diamond cubic Si in No. 227, F–Zn complex (F_{i}–Zn_{Si}), charge 0, spin 1/2, about Cs symmetry, nucleus: F with 1 Si at 1.65 Å and 1 Zn at 2.07 Å, part of the defect, 2.89 Å from the atom with the most spin | HSE06 hybrid DFT | net spin on the atom (in its Voronoi cell): 0.020 electrons | net s spin on the atom (in its PAW sphere): 0.001 electrons | net p spin on the atom (in its PAW sphere): 0.006 electrons
monoclinic HfO2, N interstitial, charge 0, spin 1/2, about C1 symmetry, nucleus: Hf with 7 O at 2.09 to 2.29 Å and 1 N at 2.19 Å, 2.19 Å from the atom with the most spin | DD-PBE0 on HSE06 geometries | net spin on the atom (in its Voronoi cell): -0.003 electrons
3C-SiC in No. 216, vacancy–O complex (V_{C}–O_{C}), 3C polytype, charge +1, spin 1/2, about Cs symmetry, nucleus: Si with 2 C at 2.02 Å and 3 Si at 2.35 to 2.63 Å, 2.63 Å from the atom with the most spin | HSE06 hybrid DFT | net spin on the atom (in its Voronoi cell): 0.101 electrons | net s spin on the atom (in its PAW sphere): -0.010 electrons | net d spin on the atom (in its PAW sphere): 0.030 electrons
alpha-quartz SiO2 in P3221, B on Si's site next to Ga on Si's site, charge -1, spin 1/2, about C1 symmetry, nucleus: Si with 4 O at 1.60 to 1.63 Å, 3.17 Å from the atom with the most spin | DD-PBE0 on HSE06 geometries | net spin on the atom (in its Voronoi cell): -0.001 electrons
beta-Si3N4, P–C complex (P_{Si}–C_{Si}), charge 0, spin 1/2, about C1 symmetry, nucleus: Si with 4 N at 1.75 to 1.78 Å, 2.99 Å from the atom with the most spin | r²SCAN on HSE06 geometries | net spin on the atom (in its Voronoi cell): 0.025 electrons